Q: What does r2SCAN give for Pd8GaSn2 [Immm]?
A: The colour CIELAB (L*) is 80, the colour CIELAB (a*) is 1, the colour CIELAB (b*) is 6 and the colour CIELAB (C*) is 6.